GGA-PBEsol run on Al5AsP3Sb (Cm) finished: formation energy = -0.42 eV/atom
GGA-PBEsol run on LaZrNi2Ge2 (P-3m1) finished: volume = 17.9 Å³/atom
r2SCAN+rVV10 run on Ta2TiO6 (P42/mnm, No. 136), neutral Ta antisite on the Ti site (TaTi), 36-atom cell, chemical potentials of the pure elements finished: formation energy = 2.01 eV
PET-MAD-S 1.6 (machine-learned potential) run on Cd2Zn3S3Se2 (R3m, No. 160) finished: shear modulus (Hill average) = 23.13 GPa, Young's modulus (Hill average) = 61.61 GPa, elastic constant C11 = 94.57 GPa, elastic constant C12 = 42.52 GPa, elastic constant C13 = 39.78 GPa, elastic constant C33 = 117.9 GPa